Calculated properties

amorphous In-Ga-Zn-O (In:Ga:Zn = 1:4:1), O atom (bonded to 3 Ga at 1.85 to 1.94 Å), melt-quench model no. 2, without defects
functional: LAK on r2SCAN geometries
remark: such values missed their lab check; a learned potential made the glass
¹⁷O NMR quadrupolar coupling parameter C_Q: 5.14 MHz

amorphous indium zinc oxide with an atomic In:Zn ratio of 1:1, O atom (bonded to 3 In and 1 Zn; 3.03 Å from the defect) at an O vacancy holding one H (charge -1; as H on metal; the missing O was bonded to 3 In and 1 Zn; nearest metals In at 1.7 Å, In at 2.3 Å, In at 2.5 Å, In at 2.5 Å and Zn at 3.5 Å)
functional: LAK on r2SCAN geometries
remark: such values missed their lab check; a learned potential made the glass; it may ionize in a larger cell; metals trap two of the electrons, and in HSE06 such forms are almost never as stable as charge +1
¹⁷O NMR quadrupolar coupling parameter C_Q: 3.87 MHz

amorphous In-Ga-Zn oxide (In:Ga:Zn = 3:1:1), O atom (bonded to 2 In, 1 Ga and 1 Zn; 3.43 Å from the defect) at an O vacancy (charge 0; the missing O was bonded to 2 In and 1 Zn; nearest metals In at 2.0 Å, Zn at 2.1 Å, In at 2.6 Å, In at 2.7 Å and Ga at 3.4 Å)
functional: LAK on r2SCAN geometries
remark: such values missed their lab check; a learned potential made the glass; it may ionize in a larger cell
¹⁷O NMR quadrupolar coupling parameter C_Q: 2.64 MHz

amorphous In-Ga-Zn-O (In:Ga:Zn = 1:3:6), O atom (bonded to 2 Ga and 1 Zn; 3.11 Å from the defect) at an O vacancy holding one H (charge -1; as H on metal; the missing O was bonded to 2 Ga and 1 Zn; nearest metals Ga at 1.8 Å, Zn at 2.0 Å, Ga at 2.4 Å, Zn at 2.5 Å and Zn at 3.1 Å)
functional: r2SCAN meta-GGA
remark: such values missed their lab check; a learned potential made the glass; it may ionize in a larger cell; metals trap two of the electrons, and in HSE06 such forms are almost never as stable as charge +1
¹⁷O NMR quadrupolar coupling parameter C_Q: 5.11 MHz
EFG asymmetry parameter η: 0.36

amorphous InGaZnO4, O atom (bonded to 1 In and 2 Ga; 3.19 Å from the defect) at an O vacancy holding one H (charge +1; as H on metal; the missing O was bonded to 2 In and 2 Zn; nearest metals In at 2.0 Å, Zn at 2.2 Å, Zn at 2.2 Å, In at 2.6 Å and Zn at 3.2 Å)
functional: LAK on r2SCAN geometries
remark: such values missed their lab check; a learned potential made the glass; the sign means little, as η is near 1
¹⁷O NMR quadrupolar coupling parameter C_Q: -4.47 MHz

amorphous indium zinc oxide with an atomic In:Zn ratio of 5:1, O atom (bonded to 3 In and 1 Zn; 3.06 Å from the defect) at an O vacancy (charge +2; the missing O was bonded to 4 In; nearest metals In at 2.1 Å, In at 2.2 Å, In at 2.3 Å, In at 2.3 Å and In at 3.4 Å)
functional: LAK on r2SCAN geometries
remark: such values missed their lab check; a learned potential made the glass; includes a lasting rearrangement of the glass; the sign means little, as η is near 1
¹⁷O NMR quadrupolar coupling parameter C_Q: -2.50 MHz

amorphous In-Ga-Zn oxide (In:Ga:Zn = 1:1:4), O atom (bonded to 1 Ga and 2 Zn; 2.87 Å from the defect) at interstitial H (charge -1; as H on metal; nearest metals Ga at 1.5 Å, Ga at 2.3 Å, Zn at 2.5 Å, Zn at 3.0 Å and Ga at 3.1 Å)
functional: HSE06 on r2SCAN geometries
remark: such values missed their lab check; a learned potential made the glass; usually not the lowest form at this charge
¹⁷O NMR quadrupolar coupling parameter C_Q: 3.76 MHz

amorphous In-Ga-Zn-O (In:Ga:Zn = 2:1:1), O atom (bonded to 1 In and 2 Ga; 2.89 Å from the defect) at an O vacancy (charge 0; the missing O was bonded to 1 In, 1 Ga and 2 Zn; nearest metals In at 1.5 Å, Ga at 1.8 Å, Zn at 1.8 Å, Zn at 2.8 Å and Ga at 3.7 Å)
functional: LAK on r2SCAN geometries
remark: such values missed their lab check; a learned potential made the glass
¹⁷O NMR quadrupolar coupling parameter C_Q: 5.22 MHz

amorphous In-Ga-Zn oxide (In:Ga:Zn = 4:2:3), O atom (bonded to 2 In, 1 Ga and 1 Zn at 1.83 to 2.35 Å), defect-free, quenched sample 3
functional: r2SCAN with semicore states
remark: such values missed their lab check; a learned potential made the glass
¹⁷O NMR quadrupolar coupling parameter C_Q: -2.33 MHz

amorphous In-Ga-Zn-O (In:Ga:Zn = 2:3:1), O atom (bonded to 3 In; 3.32 Å from the defect) at an O vacancy (charge 0; the missing O was bonded to 2 In, 1 Ga and 1 Zn; nearest metals Ga at 1.6 Å, In at 1.7 Å, Zn at 2.1 Å, In at 2.5 Å and In at 3.5 Å)
functional: LAK on r2SCAN geometries
remark: such values missed their lab check; a learned potential made the glass
¹⁷O NMR quadrupolar coupling parameter C_Q: -4.49 MHz

amorphous In-Ga-Zn-O (In:Ga:Zn = 1:3:2), O atom (bonded to 1 In and 2 Ga; 3.49 Å from the defect) at an O vacancy holding two H (charge +2; as one H on metal and a hydroxyl; the missing O was bonded to 1 Ga and 3 Zn; nearest metals Ga at 1.7 Å, Zn at 2.1 Å, Zn at 2.2 Å, Zn at 2.7 Å and Ga at 3.0 Å)
functional: r2SCAN meta-GGA
remark: such values missed their lab check; a learned potential made the glass; includes a lasting rearrangement of the glass
¹⁷O NMR quadrupolar coupling parameter C_Q: 4.05 MHz
EFG asymmetry parameter η: 0.59

amorphous In-Ga-Zn oxide (In:Ga:Zn = 2:1:2), O atom (neighbours Ga at 1.97 Å (which has 3 O), Zn at 2.01 Å (4 O), In at 2.15 Å (4 O), In at 2.32 Å (6 O); 2.5 Å from the defect) at an O vacancy (charge 0; the missing O was bonded to 1 In, 1 Ga and 1 Zn; nearest metals Ga at 1.5 Å, Zn at 1.6 Å, In at 2.2 Å, Zn at 3.3 Å and Zn at 3.4 Å)
functional: r2SCAN meta-GGA
remark: such values missed their lab check; a learned potential made the glass
¹⁷O NMR quadrupolar coupling parameter C_Q: 1.79 MHz
EFG asymmetry parameter η: 0.47

amorphous indium zinc oxide with an atomic In:Zn ratio of 1:3, O atom (bonded to 1 In and 3 Zn at 1.88 to 2.22 Å), melt-quench model no. 1, without defects
functional: r2SCAN with semicore states
remark: such values missed their lab check; a learned potential made the glass
¹⁷O NMR quadrupolar coupling parameter C_Q: 2.88 MHz

amorphous indium gallium oxide with an atomic In:Ga ratio of 1:1, O atom (bonded to 1 In and 3 Ga; 3.21 Å from the defect) at an O vacancy holding one H (charge +1; as H on metal; the missing O was bonded to 1 In and 2 Ga; nearest metals Ga at 1.8 Å, Ga at 2.2 Å, In at 2.5 Å, Ga at 2.8 Å and In at 3.6 Å)
functional: HSE06 on r2SCAN geometries
remark: such values missed their lab check; a learned potential made the glass
¹⁷O NMR quadrupolar coupling parameter C_Q: -3.01 MHz

amorphous indium gallium oxide with an atomic In:Ga ratio of 1:2, O atom (bonded to 2 In and 2 Ga at 1.95 to 2.28 Å), melt-quench model no. 2, without defects
functional: r2SCAN meta-GGA
remark: such values missed their lab check; a learned potential made the glass
¹⁷O NMR quadrupolar coupling parameter C_Q: -1.50 MHz
EFG asymmetry parameter η: 0.20

amorphous In-Ga-Zn oxide (In:Ga:Zn = 2:2:1), O atom (bonded to 2 In and 1 Ga at 1.95 to 2.27 Å), defect-free, quenched sample 7
functional: r2SCAN meta-GGA
remark: such values missed their lab check; a learned potential made the glass
¹⁷O NMR quadrupolar coupling parameter C_Q: 3.37 MHz
EFG asymmetry parameter η: 0.45

In2O3 in the amorphous phase, O atom (bonded to 4 In; 3.40 Å from the defect) at interstitial H (charge +1; as a hydroxyl; nearest metals In at 2.7 Å, In at 2.7 Å, In at 2.7 Å, In at 2.8 Å and In at 2.9 Å)
functional: r2SCAN meta-GGA
remark: such values missed their lab check; a learned potential made the glass
¹⁷O NMR quadrupolar coupling parameter C_Q: 2.01 MHz
EFG asymmetry parameter η: 0.45

amorphous In-Ga-Zn-O (In:Ga:Zn = 4:1:1), O atom (bonded to 3 In and 1 Zn at 2.02 to 2.32 Å), melt-quench model no. 2, without defects
functional: r2SCAN meta-GGA
remark: such values missed their lab check; a learned potential made the glass; the sign means little, as η is near 1
¹⁷O NMR quadrupolar coupling parameter C_Q: 3.04 MHz
EFG asymmetry parameter η: 0.90

amorphous In-Ga-Zn-O (In:Ga:Zn = 1:1:2), O atom (bonded to 1 In, 1 Ga and 2 Zn at 1.89 to 2.15 Å), melt-quench model no. 2, without defects
functional: HSE06 on r2SCAN geometries
remark: such values missed their lab check; a learned potential made the glass
¹⁷O NMR quadrupolar coupling parameter C_Q: 2.52 MHz

amorphous gallium zinc oxide with an atomic Ga:Zn ratio of 1:1, O atom (bonded to 2 Ga and 1 Zn at 1.82 to 1.98 Å) (the higher in coupling of 2 such), melt-quench model no. 2, without defects
functional: LAK on r2SCAN geometries
remark: such values missed their lab check; a learned potential made the glass
¹⁷O NMR quadrupolar coupling parameter C_Q: 5.23 MHz

amorphous In-Ga-Zn-O (In:Ga:Zn = 5:1:6), O atom (bonded to 1 In, 1 Ga and 2 Zn; 2.49 Å from the defect) at interstitial H (charge -1; as H on metal; nearest metals Zn at 1.7 Å, Zn at 1.8 Å, In at 2.6 Å, In at 2.9 Å and Ga at 3.0 Å)
functional: r2SCAN meta-GGA
remark: such values missed their lab check; a learned potential made the glass; usually not the lowest form at this charge
¹⁷O NMR quadrupolar coupling parameter C_Q: -2.65 MHz
EFG asymmetry parameter η: 0.87

amorphous In-Ga-Zn-O (In:Ga:Zn = 3:1:2), O atom (bonded to 2 In and 2 Ga; 3.38 Å from the defect) at an O vacancy (charge 0; the missing O was bonded to 1 In, 1 Ga and 2 Zn; nearest metals In at 1.4 Å, Zn at 1.8 Å, Zn at 2.6 Å, Ga at 3.0 Å and Ga at 3.6 Å)
functional: HSE06 on r2SCAN geometries
remark: such values missed their lab check; a learned potential made the glass
¹⁷O NMR quadrupolar coupling parameter C_Q: -4.00 MHz

amorphous gallium zinc oxide with an atomic Ga:Zn ratio of 2:1, O atom (bonded to 3 Ga and 1 Zn; to 2 Ga and 1 Zn without the defect; 3.16 Å from the defect) at an O vacancy holding one H (charge -1; as H on metal; the missing O was bonded to 2 Ga and 1 Zn; nearest metals Ga at 1.4 Å, Zn at 1.5 Å, Ga at 2.1 Å, Zn at 3.1 Å and Ga at 3.3 Å)
functional: r2SCAN meta-GGA
remark: such values missed their lab check; a learned potential made the glass; metals trap two of the electrons, and in HSE06 such forms are almost never as stable as charge +1
¹⁷O NMR quadrupolar coupling parameter C_Q: 1.60 MHz
EFG asymmetry parameter η: 0.64

Ga2O3 in the amorphous phase, O atom (bonded to 3 Ga; 3.89 Å from the defect) at interstitial H (charge +1; as a hydroxyl; nearest metals Ga at 2.3 Å, Ga at 2.4 Å, Ga at 2.4 Å, Ga at 2.8 Å and Ga at 3.0 Å)
functional: r2SCAN meta-GGA
remark: such values missed their lab check; a learned potential made the glass
¹⁷O NMR quadrupolar coupling parameter C_Q: 4.89 MHz
EFG asymmetry parameter η: 0.24